formula  space group  method  formation energy [eV per atom]
tetragonal SrUF6  P42/m, no. 84  r2SCAN+rVV10  -4.14